{"compound": "PbLaBiZrO6", "space_group": "R3", "method": "mBJ", "absorption edge at α = 10 μm⁻¹ [eV]": 4.115, "R(589 nm) [%]": 14.31, "optical constant n at 589 nm": 2.217, "extinction coefficient k at 589 nm": 0.000, "optical constant n at 193 nm": 2.479, "extinction coefficient k at 193 nm": 1.517}
{"compound": "Cu2Au6In", "space_group": "Immm", "method": "DFT-HSE06", "volume per atom [A^3/atom]": 16.8}
{"compound": "Ga3Sc2In2N7", "space_group": "I4/mmm", "method": "DFT-PBEsol", "m_e* [m₀]": 0.31}
{"compound": "Na2MnSiSe4", "space_group": "P-4", "method": "optB88-vdW", "largest atomic spin magnetic moment [μ_B]": 4.423}
{"compound": "MgZn3Se4", "space_group": "P-43m", "method": "r²SCAN+SOC", "m_e* [m₀]": 0.15}
{"compound": "La2CdZnAs2O2", "space_group": "P-4m2", "method": "DFT-PBEsol", "B_0 [GPa]": 73}
{"compound": "Pt3Co4Ni", "space_group": "Pm", "method": "DFT-PBEsol", "ΔH_f [eV/atom]": -0.04}
{"compound": "HfZr2Se3Te2S", "space_group": "Cm", "method": "SevenNet-0 (machine-learned potential)", "remark": "doubtful: it includes the strain energy of another functional's geometry", "ΔH_f [eV/atom]": -1.21}
{"compound": "MgCu2SiSSe3", "space_group": "P1", "system": "P1 order with 50% unlike pairs", "method": "SevenNet-l3i5 (machine-learned potential)", "speed of sound (shear waves, polycrystal) [km s⁻¹]": 2.272, "Debye temperature Θ_D from the average sound velocity [K]": 272.6}
{"compound": "CoBi2O6", "space_group": "P-31m", "method": "WC", "magnetic moment per atom [μB per atom]": 0.35}
{"compound": "In2Ga3As4Sb", "space_group": "R3m", "method": "PET-OMat-S (machine-learned potential)", "volume per atom [A^3/atom]": 27.4}
{"compound": "RbAlSe2O8", "space_group": "P-3m1", "system": "at 8 GPa", "method": "DFT-r2SCAN", "50th-percentile optical transition energy [eV]": 11.93}
{"compound": "ZrP2O6F2", "space_group": "P-3m1", "method": "MS0", "remark": "doubtful", "hole conductivity effective mass (directional harmonic mean) [m₀]": 2.244}
{"compound": "MgZn3Cd6S2Te8", "space_group": "P1", "method": "MACE-MPA-0 (machine-learned potential)", "volume per atom [A^3/atom]": 32.0}
{"compound": "V2Fe3Sn3", "space_group": "Pmmm", "method": "DFT-PBEsol", "ΔH_f [eV/atom]": 0.15}
{"compound": "Au3Ni4In2", "space_group": "C2/m", "system": "-1% biaxial strain in the (001) plane", "method": "DFT-r2SCAN", "length of lattice vector a [Å]": 7.945, "cell parameter along the b axis [Å]": 4.062, "unit-cell edge length c [Å]": 8.278, "mass per unit volume [g/cc]": 13.26, "⟨d_NN⟩ [Å]": 2.636, "shortest In–X distance (X in the first shell) [Å]": 2.655}
{"compound": "WTi2O6", "space_group": "C2", "method": "DFT-HSE06", "remark": "doubtful: it includes the strain energy of another functional's geometry", "ΔH_f [eV/atom]": -2.52}
{"compound": "CaAuGa", "space_group": "Pnma", "method": "optPBE-vdW", "near-Fermi-level density of states (DOS, window half-width ≈ 0.4 eV) [states/eV per atom]": 0.503}
{"compound": "Zr2CrN", "space_group": "P6_3/mmc", "method": "PET-OMat-S (machine-learned potential)", "remark": "not the ground state", "isotropic shear modulus μ (Hill approximation) [GPa]": 61.11, "isotropic Young's modulus in the Voigt–Reuss–Hill (VRH) scheme [GPa]": 154.0, "stiffness matrix element C11 [GPa]": 224.8, "stiffness matrix element C12 [GPa]": 104.2, "stiffness matrix element C13 [GPa]": 29.46, "stiffness matrix element C33 [GPa]": 202.7}
{"compound": "TiMn2Se6", "space_group": "P-3m1", "system": "at 4 GPa", "method": "rev-vdW-DF2", "magnetic moment per atom [μB per atom]": 0.58}
{"compound": "Ni5GeS2", "space_group": "I4/mmm", "method": "rev-vdW-DF2", "volume per atom [A^3/atom]": 13.5}
{"compound": "A15 V3Ir", "system": "+1.2% biaxial strain in the (110) plane", "method": "DFT-r2SCAN", "mass per unit volume [g/cc]": 10.46, "⟨d_NN⟩ [Å]": 2.453, "shortest V–X distance (X in the first shell) [Å]": 2.380, "distance from vanadium to the furthest atom in its first coordination sphere [Å]": 2.953, "strain component in the direction normal to (110) [%]": -0.940}
{"compound": "SrAlB2O6", "space_group": "R-3", "method": "DFT-PBEsol", "near-Fermi-level density of states (DOS, window half-width ≈ 0.2 eV) [states/eV per atom]": 0.971}
{"compound": "MnCoGe", "space_group": "P6_3/mmc", "method": "DFT-r2SCAN", "remark": "doubtful", "volume per atom [A^3/atom]": 12.7}